Computed values

A Zn atom (bonded to 4 O at 1.89 to 2.06 Å) in amorphous InGaZnO4 with a low mass density of 4.75 g cm⁻³ (quenched sample no. 5, free of defects) was studied in HSE06 on r2SCAN geometries (remark: such values missed their lab check; a learned potential made the glass), where its ⁶⁷Zn NMR quadrupolar coupling parameter C_Q equals 26.1 MHz.